{"compound": "IrO2", "space_group": "P42/mnm", "system": "-3% uniaxial strain along [110]", "method": "PBEsol", "remark": "without LO-TO splitting", "highest Γ-point phonon frequency [1/cm]": 826, "measured": "unstrained IrO2 (rutile, P42/mnm): highest zone-centre phonon = 752 cm⁻¹ (A1g, highest of Raman-active modes only, Raman scattering)"}
{"compound": "cubic FePt", "space_group": "Pm-3m", "system": "with the lattice vectors of CoFe", "method": "PBEsol", "remark": "doubtful; without LO-TO splitting", "highest Γ-point phonon frequency [1/cm]": 301}
{"compound": "monoclinic BiNa2SbTe4", "space_group": "C2/m", "method": "PET-OMat-S (machine-learned potential)", "remark": "without LO-TO splitting", "highest Γ-point phonon frequency [1/cm]": 146}
{"compound": "monoclinic Bi3AgNa2S6", "space_group": "C2/m", "method": "PBE", "remark": "without LO-TO splitting", "highest Γ-point phonon frequency [1/cm]": 254}